First-principles data

Task: estimate the r2SCAN meta-GGA result for Th5FePd14 in C2/m.
Answer: density ρ 12.22 g cm⁻³, formation energy with respect to competing phases 68 meV per atom, cohesive energy per atom 5.42 eV atom⁻¹ and electronic DOS g(EF) 0.25 per eV per atom

Q: What does r²SCAN+U give for CrSbO4 in Pna2_1?
A: The maximal altermagnetic spin-splitting energy is 0.14 eV, the avg. altermagnetic splitting ΔE_avg is 0.020 eV and the altermagnetic (AM) stabilisation energy ΔE = min(E_non-AM) − min(EAM) is 0.3 meV per magnetic atom.

Task: estimate the r²SCAN+rVV10 result for B1 BaSe.
Answer: magnetic moment per atom 0.0 μB per atom

Task: estimate the r2SCAN meta-GGA result for Y2Sc3Ni3 in Pbcm (remark: the magnetic order is undecided).
Answer: magnetic moment per atom 0.1 μB per atom